DFT results

compound & symmetry & case & functional & remark & result \\
\hline
SnPtS₄ & - & sheet, εxx = +3%, other strain components zero, x ∥ shortest lattice vector & PET-OMAD-S (machine-learned potential) & - & energy relative to the unstrained cell 7.423 meV/atom; uniaxial stress, positive in tension 2.108 N/m \\
In₂NP & P3m1, no. 156 & under +0.75% shear between [112̄0] and [0001] & PET-OMAD-S (machine-learned potential) & - & energy relative to the unstrained cell 0.108 meV/atom; shear stress 0.207 GPa \\
Au₂Ni₃Sn₂ & Cm, no. 8 & under uniaxial strain of -0.8% in the [010] direction & PET-OMat-S (machine-learned potential) & - & energy relative to the unstrained cell 0.252 meV/atom; uniaxial stress, positive in tension -0.602 GPa \\
Bi₂Sb₂SeTe₅ & R3m, no. 160 & under biaxial strain of -2.25% in the (0001) plane & MACE-MPA-0+D3(BJ) (machine-learned potential) & - & energy relative to the unstrained cell 5.971 meV/atom; mean in-plane stress, positive in tension -1.366 GPa \\
Hf₂Zr₂SnS₁₀ & P3̄m1, no. 164 & under biaxial strain of +0.75% in the (0001) plane & PET-OMAD-S+D3(BJ) (machine-learned potential) & - & energy relative to the unstrained cell 1.128 meV/atom; mean in-plane stress, positive in tension 1.167 GPa \\
HfTaNb₂N₄ & Pmm2, no. 25 & under biaxial strain of -0.5% in the (001) plane & PET-OMat-S (machine-learned potential) & - & energy relative to the unstrained cell 1.071 meV/atom; mean in-plane stress, positive in tension -3.137 GPa \\
MnCoAlSi & F-43m & -0.75% uniaxial strain along [111] & PET-OMat-S (machine-learned potential) & - & energy relative to the unstrained cell 0.549 meV/atom; uniaxial stress, positive in tension -2.136 GPa \\
ordered Hf₀.₇₅Zr₀.₂₅O₂ & P1, no. 1 & under biaxial strain of +1.5% in the (001) plane & DFT (r2SCAN) & doubtful & energy relative to the unstrained cell 6.949 meV/atom \\
scheelite lanthanum niobate & - & under biaxial strain of -1% in the (001) plane & DFT-PBE & - & energy relative to the unstrained cell 2.282 meV/atom; mean in-plane stress, positive in tension -2.359 GPa \\
Cu4InAu3Sn4 & P4mm & +0.8% biaxial strain in the (001) plane & DFT-PBE & doubtful & energy relative to the unstrained cell 0.800 meV/atom \\
BeZn₂ & Amm2, no. 38 & +1% equibiaxial strain in (100), other strain components zero & MACE-MPA-0 (machine-learned potential) & - & energy relative to the unstrained cell 1.308 meV/atom; mean in-plane stress, positive in tension 1.649 GPa \\
SnSiGe2 & Pm & +1.5% biaxial strain in the (100) plane & GFN1-xTB (tight binding) & - & energy relative to the unstrained cell 3.985 meV/atom; mean in-plane stress, positive in tension 1.620 GPa \\